DFT results

Formula  Symmetry  Case  Functional  Remark  Result
ordered Al0.75In0.25P  Cm  -  r2SCAN  -  formation energy -0.63 eV per atom
Cu3VS3Te  R3m  -  optB88-vdW  -  mean electron effective mass 1.69 electron masses
AlBAs2  P-4m2  -1% equibiaxial strain in (001)  HSE06  -  calculated band gap 1.25 eV
1T-zirconium diselenide  P-3m1  -  rVV10  -  highest zone-centre vibration of the computed cell 242.1 cm⁻¹
Al6PAs5  P-4m2  -  TM  -  mean electron effective mass 0.31 electron masses
YNi4Ge  Cmmm  -  PET-OMat-S (machine-learned potential)  -  volume 14.0 Å³ per atom
CdHgSe2  P4/mmm  -  mBEEF  doubtful  energy of mixing from CdSe and HgSe in the Fm-3m structure 1.135 meV/atom
cuprous aluminum tetrachloride (CuAlCl4)  I-4  -  r2SCAN  -  lowest optical phonon at the zone centre (negative if imaginary) 59.42 cm⁻¹; mean electronic relative permittivity 2.878; long-wavelength refractive index (mean over directions) 1.697; birefringence (extraordinary less ordinary index) 0.037
TiSi3C4  P-4m2  -  GFN1-xTB (tight binding)  -  elastic Debye temperature 753.9 K
BaCu3Si  R3m  -  r2SCAN  -  density 6.072 g/cm³; mean distance to the nearest neighbour 2.536 Å; lattice constant a 6.331 Å; lattice constant c 8.416 Å; mean distance from the Cu site to its 4 nearest neighbours 2.446 Å
BeAg2TiS4  I-42m  uniaxially strained by -2% along [100]  WC  -  calculated smallest direct gap 1.140 eV
Y2AgAuTe  Amm2  -  AM05  -  density of states within about 0.4 eV of the Fermi level 0.868 states/eV per atom
ZrTiGe  P4/nmm  -  rev-vdW-DF2  -  density of states within about 0.4 eV of the Fermi level 0.843 states/eV per atom
Ni3Ag2Bi  P-6m2  cell parameters taken from Ni3In2Bi  HSE06  -  calculated band gap 0.00 eV
FeRhPt4  Amm2  cell parameters taken from FeRhNi4  HSE06  -  net magnetic moment 1.04 μB per atom
Mn4Rh4BiSb3  P-43m  -  PBEsol  -  lattice constant a 6.046 Å; density 9.060 g/cm³; mean distance to the nearest neighbour 2.598 Å
Au3In  P4/mmm  -  HSE06  -  lowest optical phonon at the zone centre (negative if imaginary) 52.17 cm⁻¹
Ta2CrIr  P4/mmm  -  HSEsol  -  density of states within about 0.2 eV of the Fermi level 0.497 states/eV per atom; mean Fermi velocity 4.350 10⁵ m/s
Ga3VO7  R3m  under biaxial strain of +2% in the (11-20) plane, other dimensions fixed  PBEsol  -  calculated band gap 3.27 eV
NbPd2  Immm  -  PET-MAD-S 1.6 (machine-learned potential)  -  volume 15.6 Å³ per atom
ScIn3O6  R3  -  PBEsol  without LO-TO splitting  highest zone-center phonon frequency 604 cm⁻¹
CoPtFe  Imm2  -  PET-OMat-S (machine-learned potential)  -  formation energy -0.10 eV per atom
NbWB  Cmcm  -  r2SCAN  -  volume 12.9 Å³ per atom
Pd3Cd2  I4/mmm  -  LDA  -  density of states within about 0.2 eV of the Fermi level 0.311 states/eV per atom